{"compound": "Hf2ZrSe2Te4", "space_group": "P3m1", "system": "+1.6% uniaxial strain along [11-20]", "method": "HSE06+D3(BJ)", "density of states within about 0.2 eV of the Fermi level [states/eV per atom]": 0.126, "energy relative to the unstrained cell [meV/atom]": 1.903, "uniaxial stress, positive in tension [GPa]": 1.471}